r²SCAN gives an O atom (bonded to 3 In and 1 Zn; 2.02 Å from the defect) at interstitial H (charge -1; as a hydroxyl; nearest metals Ga at 2.3 Å, In at 2.6 Å, In at 2.8 Å, In at 2.8 Å and Ga at 3.0 Å) in amorphous In-Ga-Zn oxide (In:Ga:Zn = 3:1:2) (remark: not checked against measurements; a learned potential made the glass; it may ionize in a larger cell; metals trap two of the electrons, and in HSE06 such forms are almost never as stable as charge +1; without the cell's charged background, about 0.2 eV higher per unit of positive charge; with the core hole its sign may differ) an O 1s XPS binding energy shift (initial-state approximation) referenced to the mean of all O sites in the defect-free film of 0.24 eV and an initial-state O 1s core-level shift (CLS) from the same atom's binding energy in the pristine structure of 0.34 eV.

r²SCAN gives a Ga atom (with a share of the trapped electrons; neighbours O at 1.86, 1.91 and 1.93 Å; nearest metal Ga at 2.54 Å; 3.04 Å from the defect) at interstitial H (charge -1; as a hydroxyl; nearest metals Ga at 2.3 Å, Ga at 2.3 Å, Zn at 3.0 Å, Ga at 3.0 Å and Ga at 3.1 Å) in amorphous Ga-Zn mixed oxide with a molar Ga-to-Zn ratio of 5:1 (remark: not checked against measurements; a learned potential made the glass; the structure isn't a minimum in HSE06; metals trap two of the electrons; without the cell's charged background, about 0.2 eV higher per unit of positive charge; with the core hole its sign may differ) a Ga 1s XPS binding energy shift (initial-state approximation) referenced to the mean of all Ga sites in the defect-free film of -0.10 eV and an initial-state Ga 1s core-level shift (CLS) from the same atom's binding energy in the pristine structure of 0.22 eV.

RPBE-D3//r2SCAN+rVV10 predicts that XeF$_2$ on hydroxylated β-Ga$_2$O$_3$(010) with 5.8 nm⁻² terminal and 5.8 nm⁻² bridging OH (coverage 0.73 per nm², reacted: split into Xe (unbound) and 2 × F (on Ga), 2 Xe-F bonds opened) (remark: not checked against measurements; other products may be lower) has a reactive adsorption energy relative to the gas-phase molecule (negative = exothermic) of -1.11 eV.

LAK with a full core hole on r2SCAN geometries gives an O atom (neighbours Ga at 1.84 Å (which has 5 O), Zn at 1.90 Å (4 O), Zn at 1.93 Å (3 O)) in amorphous Ga-Zn mixed oxide with a molar Ga-to-Zn ratio of 2:1 (defect-free, melt-quenched sample 8, broadened by 1 eV, energy scale aligned to the experimental peak of ZnO) (remark: not checked against measurements; a learned potential made the glass) a cross section at the 1st of 2 maxima in the O K-edge NEXAFS spectrum of 0.65 Mb and a maximum cross-section σ$_{max}$ of O K-edge absorption peak 2 of 2 of 1.23 Mb.

transition-state theory on r2SCAN+rVV10 gives the reaction AsH2* → AsH* + H* (decomposition of an adsorbed fragment; the group's H moves to a surface Sb atom that is three or more bonds from its site, and its As atom bonds to a surface Ga atom that is two bonds from its site) at two bonded surface atoms (Ga-AsH2 and Sb-H) on otherwise adsorbate-free GaSb(110) surface (1.58 nm² simulation cell) (remark: this method missed its lab check on barriers; the surface rearranged as it relaxed) a log10 of the rate constant in s⁻¹ at 400 °C of 0.8, a log10 of the rate constant in s⁻¹ at 550 °C of 2.8 and a log10 of the rate constant in s⁻¹ at 700 °C of 4.3.

r2SCAN+rVV10 predicts that a C atom (in C3H7O2V; bonded to H, O and 2 C) of the adsorbed product of the step O-VO(OiPr)2* + H → O-VO(OiPr)* + iPrOH (earlier: VO(OiPr)3 binds at O-H and loses OiPr as iPrOH) on α-cristobalite SiO$_2$(101) surface with 4.9 single silanol groups per nm² (0.61 nm⁻² coverage) (remark: the product may have lower forms) has a bond length d(C-H) of 1.10 angstrom, a bond length d(C-O) of 1.43 angstrom, a C-C bond distance of 1.52 angstrom and a height relative to the topmost heavy atom of the surface before adsorption of 2.0 angstrom.

rev-vdW-DF2//r2SCAN+rVV10 predicts that the reaction CH4(g) + H* → CH3* + H2(g) (exchange with a surface group; the two bonds swap partners) at a surface Si atom on hydrogen-covered (11$\bar{2}$0) surface of 4H-SiC (computational cell spanning 1.07 nm^2) (remark: not checked against measurements) has an activation energy from the adsorbed state of 3.42 eV, a TS energy relative to isolated reactants of 3.29 eV, a reverse activation barrier E$_a$,r with respect to the adsorbed products of 3.07 eV and a largest energy rise from any state to any later state along the reaction coordinate, including product desorption of 3.42 eV.

DD-PBE0 on HSE06 geometries predicts that Mg on Hf's site next to a vacancy of O in HfZrO4 [Pc] (polar orthorhombic phase, Hf and Zr in alternate (001) planes, charge -1, spin 1/2, on the O site with 2 Hf and 1 Zr at a mean 2.11 Å, about C1 symmetry, nucleus: O with 2 Hf at 2.09 to 2.33 Å and 2 Zr at 2.16 to 2.23 Å, 2.23 Å from the atom with the most spin) has an isotropic hyperfine interaction with the oxygen-17 nucleus of -13.4 MHz, a ¹⁷O dipolar hyperfine coupling T (A∥ = a$_{iso}$ + 2T) of -4.28 MHz, a ¹⁷O quadrupole coupling constant of -1.06 MHz and a net spin within the atom's Voronoi cell of 0.071 electrons.

rev-vdW-DF2 gives outward diffusion of O at the Si-terminated tetragonal MoSi2(112) surface (the most weakly bound atom of an adsorbed layer of 9.7 O atoms/nm² (8 per cell), with the others left on the surface, from its most stable site up to 2.15 Å deep to that on the surface) (remark: not checked against measurements; the layer reconstructs the surface, and other reconstructions may be lower; a whole plane shifted sideways, so it may depend on the slab's size; metastable, as a structure with a displaced host atom lies over 1 eV lower) a zero-point-exclusive overall barrier height of 0.38 eV, a ΔE$_{ZPE}$ (transition state minus initial state) of -0.02 eV and a kinetic prefactor (300 °C) of 7.2e+12 s⁻¹.

HSE gives Mg on C's site next to a vacancy of C in C [Fd-3m] (charge -3, spin 1/2, about Ci symmetry, nucleus: C with 4 C at 1.53 to 1.55 Å, 2.43 Å from the atom with the most spin, mean of 2 alike) a ¹³C Fermi contact term a of 11.0 MHz, a ¹³C anisotropic hyperfine parameter b (A∥ = a + 2b) of 1.72 MHz, a net spin within the atom's Voronoi cell of 0.012 electrons, a l = 0 projected spin population in the atom's PAW sphere of 0.002 electrons and a net p-electron spin within the atom's projector augmented-wave sphere of 0.008 electrons.

r2SCAN+rVV10 predicts that a 2-atom Sn cluster on W(110), with half a layer of O in threefold hollows (2×1) (lowest form found, unreacted with the surface) (remark: this method missed its lab check) has an energy gain per atom on clustering of isolated adatoms (positive if clustering is favorable) of 0.01 eV, an adatom detachment energy (one atom, final state an isolated adatom) of 0.03 eV and an E$_b$/n relative to isolated gas-phase atoms (positive = bound) of 3.60 eV.

PBEsol ΔSCF on r2SCAN+rVV10 geometries gives a Si atom (bonded to H and 3 C) of intact adsorbed SiHMe3 on (100)-oriented Si$_{0.5}$Ge$_{0.5}$ with a bare surface (tilted dimers, p(2×2) superstructure) (0.82 nm⁻² coverage) (remark: its lab check passed, but had no case like this; one random arrangement of the alloy; less sure, as electrons probably drifted into a level that the hole pulls down) a BE(Si 2p3/2) relative to E$_{vac}$ of the surface prior to adsorption (single-line experimental calibration) of 105.70 eV and a XPS chemical shift of Si 2p3/2 from the substrate component of 1.40 eV.

rev-vdW-DF2 gives the decomposition of surface-bound CCCHO to surface-bound CCCO and hydrogen adatom on Rh(100) a C-H bond length in the transition state (breaking bond) of 1.41 angstrom, a magnitude of the TS imaginary frequency with the slab atoms held fixed of 462 cm-1, a net atomic Bader charges summed over the adsorbate in the transition state of -0.60 e and an E$_{ZPE}$(TS) − E$_{ZPE}$(IS) of -0.19 eV.

CCSD(T)//ωB97X-D3(BJ) predicts that the homogeneous gas reaction WO$_2$Cl$_2$ + GeH$_4$ → W(GeH$_3$O)(OH)Cl$_2$ (addition route) (remark: not checked against measurements; strong spin-orbit coupling is left out) has an enthalpy of reaction at 298 K of 105.3 kJ/mol.

optB88-vdW on rev-vdW-DF2 geometries predicts that an ordered monolayer of the alcohol C10H5F17O (R-OH → RO* + ½ H2, R = 1H,1H,2H,2H-perfluorodecyl) on bare TiN(100) (3.2 molecules per nm², 2 per cell) (remark: not checked against measurements; noisy by about 0.05 eV) has a bare-surface work function Φ$_0$ of 3.19 eV.

r²SCAN predicts that a Fe$_\text{Zr}$ center in m-ZrO$_2$ (N↑ − N↓ equivalent to 6 μB at q = +2 and 5 μB at q = +1) (remark: the spin is unsure; one charge would lose its carrier to a band; from an extrapolated curve; such values missed their lab check) has a relaxation energy in charge state +2, from the equilibrium geometry of charge state +1 of 0.65 eV and a S (q = +2, from the q = +1 geometry) of 16.

r2SCAN ΔSCF on r2SCAN+rVV10 geometries predicts that an O atom (bonded to C, and to 2 La of the surface) of intact adsorbed acetic acid on hydroxylated hexagonal La$_2$O$_3$(0001) (10.0 OH/nm²) (0.83 nm⁻² coverage) (remark: its lab check passed, but had no case like this; one of several forms of this termination; the surface is metastable, as it has a lower form; the substrate's O line converged slowly; at best metastable, as a reacted form is lower; a bond of the surface opens; a little less sure, as it converged slowly) has a XPS chemical shift of O 1s from the substrate component of 2.18 eV and a final-state contribution to the O 1s core-level shift relative to the substrate peak of 1.34 eV.

optB86b-vdW on r2SCAN geometries gives a Pd$_\text{i}$ center in Ti$_2$CN [I4$_1$/amd, no. 141] (alloy with ordered site occupancies) (remark: not checked against measurements; it pushes an atom of N off its site) a heat of solution of Pd from bulk palladium of 7.78 eV.

HSE predicts that the N_C defect near the polar-face SiO$_2$/4H-SiC interface (1.5 Å into the 4H-SiC from interface 1, the Si face, (0001), of 4H-SiC against SiO2, at a site bonded to 4 Si, Fermi level at the VBM of 4H-SiC, against N2 molecules and graphite) (remark: one site in one model; not checked against measurements) has an E^f (q = +1) of -2.43 eV, an E^f (q = 0) of 0.66 eV and an E^f (q = -1) of 4.08 eV.

HSE predicts that the (Y$_\text{Hf}$–Y$_\text{Hf}$) defect complex in HfO$_2$ [Pca2$_1$, no. 29] (charge -1, spin 1/2, about C1 symmetry, nucleus: Hf with 7 O at 2.03 to 2.28 Å, 4.51 Å from the atom with the most spin) (remark: this charge is never the stable one; the electron may be partly the host's own; the isotropic part lacks core polarization) has a smallest-magnitude principal value of the ¹⁷⁷Hf hyperfine tensor of 0.28 MHz, a ¹⁷⁷Hf HFC principal value A$_{ii}$ (second largest in magnitude) of 0.45 MHz and a ¹⁷⁷Hf principal hyperfine coupling constant (largest in magnitude) of 6.91 MHz.

r2SCAN on r2SCAN+rVV10 geometries gives a C atom (bonded to 3 H and N; C-N 1.45 Å; one of 8 alike) of intact adsorbed Ta(NMe2)5 on bare α-Al2O3(0001) (coverage 0.73 per nm²) (remark: partly dissociated, with a bond stretched by over 18%; at best metastable, as a reacted form is lower) an initial-state Bader charge of C (no core hole) of 0.31 e, a QTAIM charge of C in the presence of the core hole, including the hole's charge of -0.80 e, a change in adsorbate Bader electron population from the ground state to the core-hole state (overestimates electron transfer) of 0.10 and a range of initial-state C 1s core-level shifts among like atoms (max − min) of 0.42 eV.

harmonic transition-state theory on optB88-vdW//rev-vdW-DF2 gives the reaction Ni(acac)2* → Ni(CH3C(O)CHC(CH2)O)(acac)* + H* on Ni/Si-terminated NiSi(111) precovered with 2.6 H per nm² (1.54 nm² cell, acac: acetylacetonate) (remark: the same calculation in rev-vdW-DF2 missed its lab check on clean surfaces' barriers; may be too fast, as any rise to the separated fragments isn't counted) a log10 of the rate constant of the forward reaction in s⁻¹ at 200 °C of -1.6, a log10 of the rate constant of the forward reaction in s⁻¹ at 300 °C of 0.7, a log10 of the rate constant of the forward reaction in s⁻¹ at 400 °C of 2.4 and a log10 of the reactive sticking coefficient at 300 °C, neglecting site blocking by the layer of 0.0.

LAK with a full core hole on r2SCAN geometries gives an O atom (neighbours Zn at 2.04 Å (which has 4 O), In at 2.14 Å (6 O), In at 2.17 Å (6 O), In at 2.21 Å (6 O)) in amorphous In-Zn mixed oxide with a molar In-to-Zn ratio of 2:1 (defect-free, melt-quenched sample 8, broadened by 1 eV, energy scale aligned to the experimental peak of ZnO) (remark: not checked against measurements; a learned potential made the glass) a cross section at the 1st of 3 maxima in the O K-edge NEXAFS spectrum of 0.96 Mb, a maximum cross-section σ$_{max}$ of O K-edge absorption peak 2 of 3 of 0.71 Mb and a σ$_{peak}$ (O K-edge XAS, peak 3 of 3) of 0.84 Mb.

HSE06 at r2SCAN's lattice predicts that the (Si$_\text{Hf}$–Y$_\text{Hf}$) defect complex in hafnon (HfSiO$_4$) (charge state -1, Cs symmetry) has a mean Si–O distance over 4 neighbors of the defect Si atom in a 96-site cell with one k-point of 1.755 angstrom.

r2SCAN+rVV10 on r2SCAN geometries predicts that thallium interstitial in amorphous Al$_2$O$_3$ (in charge state +2, E$_F$ = (E$_{VBM}$ + E$_{CBM}$)/2, averaged over the most favourable site per cell) (remark: not checked against measurements; a learned potential made the glass; charge or spin leaves the guest in some cells; the glass settled further in some cells) has an incorporation energy with respect to bulk Tl of 2.76 eV and a solution energy relative to a free Tl atom of 0.41 eV.

ωB97X-D3(BJ) gives the reactant complex (RC) for TiCl$_4$ + CH$_3$C(O)OH → Ti(CH$_3$C(O)O)Cl$_3$ + HCl (protolysis, gas phase) (in the singlet electronic state) a length of the Ti–Cl bond that is cleaved in the reaction of 2.26 angstrom, a Ti–Cl Mayer BO (bond cleaved in the reaction) of 0.94, a length of the H–O bond that is cleaved in the reaction of 0.99 angstrom, a H–O Mayer BO (bond cleaved in the reaction) of 0.89, a d(Ti–O) for the bond formed by the reaction of 2.17 angstrom and a Mayer bond order (MBO) of the Ti–O bond created during the reaction of 0.30.

r²SCAN gives Fe hopping between interstitial positions in anatase TiO$_2$ [I4$_1$/amd, no. 141] (path: the lowest for long-range travel, charge +3) (remark: not checked against measurements) a migration barrier E$_m$ of 0.78 eV and a migration volume (positive if pressure raises the barrier) of 0.6 Å3.

ωB97M(2) with measured sublimation enthalpies and rev-vdW-DF2's formation energy of the solid predicts that the reaction CoH(PF3)4(g) + 2 SiH2Cl2(g) → CoSi2(s) + 4 PF3(g) + 1/2 H2(g) + 4 HCl(g) (remark: the same calculation in ωB97M-V missed its lab check) has a reaction enthalpy at 298 K of 5.42 eV.

r²SCAN gives a freestanding (101) thin film (t = 1.12 nm) of CuAl$_2$ [I4/mcm, no. 140] (18 atomic layers, Al termination top and bottom, bulk-truncated d$_{12}$(Al–Cu) = 0.34 Å, ordered N adatoms (4.3 nm⁻²) on the top face only) (remark: partly reconstructed from the ideal cut) an adsorption height of N relative to the highest film atom of -0.26 angstrom and a d$_{min}$(N_ads–Al) of 1.81 angstrom.

HSE06 on r2SCAN+rVV10 geometries gives beryllium- and hafnium-codoped wurtzite GaN, with 4.17% and 4.17% of cation sites occupied, respectively (stress-free, Ga$_{44}$Be$_2$Hf$_2$N$_{48}$ SQS supercell, one configuration) (remark: this method missed its lab check) a calculated bandgap energy (counting any defect levels) of 3.30 eV.

DD-PBE0 on HSE06 geometries gives B on Al's site next to Sc on Al's site in wurtzite AlN [P63mc] (charge -1, spin 1/2, about C1 symmetry, nucleus: Al with 4 N at 1.88 to 1.90 Å, 5.31 Å from the atom with the most spin) (remark: the isotropic part lacks core polarization) an isotropic hyperfine parameter a for ²⁷Al of 53.6 MHz and a ²⁷Al dipolar hyperfine coupling b (A$_∥$ = a$_{iso}$ + 2b) of 2.15 MHz.

r2SCAN+rVV10 + harmonic transition-state theory on rescaled r2SCAN geometries and vibrations predicts that O hopping between interstitial positions in MoN [Pnma, no. 62] (parallel to [010], the direction of highest diffusivity, in 1 bar H$_2$O + 1 bar H$_2$, treated as a dilute solid solution with no compound phases, at equilibrium O replaces one N and pushes it off its site) (remark: not checked against measurements; the defect's cell may have distorted, which slightly raises its energy; the lowest interstitial has a host atom off its site, which may take a high barrier to reach; in the undisturbed crystal it would dissolve less, bind to vacancies much more strongly and perhaps move faster; the small cell strains the saddle, raising its energy; one saddle of the network is mostly a move of host atoms, with an assumed prefactor; one hop wasn't confirmed by a DFT saddle, so a barrier may be higher; a lower path may have been missed; reaching this path from the most stable site may cost more) has a log10 permeability in atoms/(m·s) at 100 °C of -57.9, a log10 permeability in atoms/(m·s) at 400 °C of -23.2 and a log10 permeability in atoms/(m·s) at 800 °C of -6.9.